{"compound": "hydroxyl-terminated monoclinic HfO2(-111) with 2.3 terminal and 2.3 bridged OH per nm²", "system": "band of the O-H stretch of OH bonded to two Hf (2 modes per cell) at the reacting site before the step O-H* + HfCp2Cl2 → O-Hf(C5H5)2Cl* + HCl, in-plane cell area of 1.3 nm²", "method": "r2SCAN+rVV10", "remark": "such values missed their lab check in r2SCAN+rVV10; other bonds also changed, which the equation doesn't show", "harmonic wavenumber of the band's lowest mode [cm-1]": 3754, "harmonic wavenumber of the band's highest mode [cm-1]": 3764}
{"compound": "bare Mo(110)", "system": "band of the symmetric Mo-F stretch of F bonded to three Mo (3 modes per cell) at the reacting site after the step WF4* → WF3* + F* (earlier: WF6 dissociates at its bond to F, then the fragment gives F to the face), 1.1 nm² cell", "method": "r2SCAN+rVV10", "remark": "such values missed their lab check in r2SCAN+rVV10; the product may have lower forms", "harmonic wavenumber of the band's lowest mode [cm-1]": 410, "harmonic wavenumber of the band's highest mode [cm-1]": 429}